First-principles data

At the r2SCAN+rVV10//rev-vdW-DF2 level, the reaction cyclo[CH(Si)CHCHCHCH]* → (Cp)* + Si* on Ni/Si-terminated NiSi(010) (axes b < a < c) (remark: not checked against measurements) shows an energy change of the surface reaction, each species adsorbed on its own of -0.38 eV.
At the DFT-HSE06 level, a nickel dopant on a zirconium site in baddeleyite (ZrO2) (charge +1, spin 1/2, about C1 symmetry, nucleus: Zr with 7 O at 2.03 to 2.47 Å, 2.47 Å from the atom with the most spin) (remark: hardly checked against measurements for such a metal; a lower, rearranged state exists; the isotropic part lacks core polarization) shows a ⁹¹Zr dipolar hyperfine term T (A∥ = a_iso + 2T) of 0.35 MHz.
At the DFT-HSE06 level, a-In-Sn-O (In:Sn = 5:1) containing an H_i defect (model 5 (155 atoms/cell)) (remark: a learned potential made the glass; not checked against measurements; the RPA puts such levels lower in energy) shows a charge transition level ε(+1/-1) below the CBM using the lowest-energy site of each charge state (-1 state restricted to the hydride) of -1.63 eV and a (+1/-1) charge transition level below the conduction band minimum, between the most stable site of each charge state of -1.27 eV.
According to DFT-r2SCAN, a fluorine dopant on an oxygen site neighboring a barium dopant on a hafnium site in monoclinic HfO2 (-1 charge state, on the oxygen site with 3 hafnium neighbors between 2.04 and 2.14 Å) (remark: such values missed their lab check) has an initial-state O 1s core-level binding energy shift relative to the pristine crystal for an atom 2.3 Å from the defect center of -0.51 eV, an initial-state O 1s core-level binding energy shift relative to the pristine crystal for an atom 2.5 Å from the defect center of -0.71 eV, an initial-state O 1s core-level binding energy shift relative to the pristine crystal for an atom 2.6 Å from the defect center of -0.67 eV, an initial-state O 1s core-level binding energy shift relative to the pristine crystal for an atom 2.8 Å from the defect center of -0.68 eV, an initial-state O 1s core-level binding energy shift relative to the pristine crystal for an atom 3.0 Å from the defect center of -0.05 eV and an initial-state O 1s core-level binding energy shift relative to the pristine crystal for an atom 3.2 Å from the defect center of -0.60 eV.
At the ωB97M-V//ωB97X-D3(BJ) level, the gas-phase dissociative electron attachment e⁻ + CrCp(CO)(NO) → CrCp(CO)⁻ + NO (remark: not checked against measurements; spin-contaminated; a structure keeps a stray imaginary mode) shows an Eth (thermochemical, 0 K) of 1.48 eV.
According to harmonic transition-state theory on RPBE//rev-vdW-DF2, the reaction N2H4* → NH2NH* + H* on Ir(211) precovered with 1.8 CH2CHCH2 per nm² (1.09 nm² cell) (remark: any barrier to entering the layer is left out) has a log10 of the probability of reaction per impinging gas molecule at 300 °C, provided the layer does not block it of -3.4.
At the DFT-PBEsol level, the band of the wag of CH2 bonded to C and three Mo (one mode per cell) at the reacting site before the step Et* → CH2=CH2* + H* (earlier: Et is adsorbed alone) on clean Mo(110) surface (in-plane cell area of 1.1 nm²) (remark: such values missed their lab check in r2SCAN+rVV10) shows a harmonic normal-mode frequency of 1133 1/cm.
At the DD-r2SCAN level, a rhenium dopant on a zinc site in wurtzite ZnO [P6_3mc] (total magnetic moment 2 μB for q = +3 and 3 μB for q = +2) shows a mass-weighted atomic displacement between the relaxed +3 and +2 charge states of 3.99 amu^½ Å and a maximum atomic displacement between charge states +3 and +2 of 0.23 angstrom.
According to RPBE at r2SCAN's lattice, an oxygen dopant on a phosphorus site neighboring a nitrogen dopant on a phosphorus site in zinc-blende InP (q = +1, point group Cs) (remark: the structure may be metastable in r2SCAN) has a length of the shortest N–In bond at the defect center in a supercell of 64 lattice sites with single-k-point sampling of 2.190 angstrom and a mean O–In distance over 3 neighbors of the defect O atom in a 64-site cell with one k-point of 2.242 angstrom.
According to PBEsol on HSE06 geometries, a scandium dopant on a gallium site neighboring a manganese dopant on a gallium site in hexagonal GaN (charge -1, spin 5/2, about Cs symmetry, nucleus: Ga with 4 N at 1.90 to 1.96 Å, 3.19 Å from the atom with the most spin, mean of 2 alike) has a ⁶⁹Ga nuclear quadrupole coupling eQV_zz/h of -11.9 MHz and a Voronoi spin population of the atom of 0.015 electrons.
At the DD-r2SCAN level, Al on Si's site next to interstitial F in α-quartz SiO2 [P3221] (net spin 0 μB at charge 0 and 1 μB at charge -1) (remark: the same atoms are lower as another defect; a lower electronic state was found; the carrier changes its orbital on the way; one vibration describes it poorly; such barriers missed their lab check, and real ones can be far lower) shows an electron capture barrier from Marcus theory (initial charge state 0) of 0.21 eV, a classical hole capture barrier at charge -1 from the configuration coordinate diagram of 0.02 eV and an Eb (Marcus), hole capture, q = -1 of 0.05 eV.
According to r2SCAN on r2SCAN+rVV10 geometries, a surface Ti atom (bonded to 6 O; 1.5 Å below the adsorbate-free surface's top heavy atom) beside intact adsorbed HfI4 on hydroxylated anatase TiO2(001), with 4.7 terminal OH per nm² (coverage 0.78 per nm²) (remark: the real surface's full reconstruction is left out) has a ground-state QTAIM charge of Ti of 2.33 e.
At the HSE06 on r2SCAN geometries level, an O atom (bonded to 4 In; 3.97 Å from the defect) at an O vacancy holding two H (charge 0; as two H on metals; the missing O was bonded to 2 In and 2 Zn; nearest metals Zn at 2.1 Å, In at 2.3 Å, In at 2.5 Å, In at 3.0 Å and Zn at 3.3 Å) in amorphous indium-zinc oxide (2:1 In:Zn) (remark: such values missed their lab check; a learned potential made the glass; includes a lasting rearrangement of the glass) shows a ¹⁷O C_Q of 1.96 MHz.
At the DD-RSH-CAM level, a chromium dopant on a molybdenum site in 2H-MoS2 [P6_3/mmc] (remark: less sure for a partly filled d or f shell; this method missed its lab check) shows a (1-/0) thermodynamic transition level below the conduction band edge of 0.61 eV.
At the HSE06//r2SCAN+rVV10 level, I/Si(100), coverage 8.5 I nm⁻², adsorbed on the clean p(2×2) buckled-dimer reconstruction (surface area of 1.18 nm² per cell) (remark: a rebuilt layer, which a real surface needn't reach; r2SCAN+rVV10 missed its lab check on level shifts) shows a shift of the vacuum level from the unmodified surface, relative to the potential deep in the slab of 0.52 eV.
According to r2SCAN with HSE06 band edges, a silver interstitial defect in ferroelectric LiTaO3 (remark: a lower state may be missing; a further charge may be stable) has a minimum stable charge state of 0.00 e.